Calculated properties

the gas-phase ligand exchange MoOF4 + SiCl4 → MoOClF3 + SiCl3F / r2SCAN-D4//ωB97X-D3(BJ) (remark: not checked against measurements; part of the path wasn't followed, so the barrier may be higher) / transition-state enthalpy at 298 K (relative to the separated reactants, singlet path) 71.7 kJ/mol
gas-phase protolysis WH2Cp2 + PH3 → WH2(PH2)Cp + CpH / r2SCAN-D4//ωB97X-D3(BJ) (remark: the same calculation in ωB97M-V missed its lab check on activation energies) / transition-state enthalpy at 298 K (relative to the separated reactants, singlet path, step 1 of 2) 148.6 kJ/mol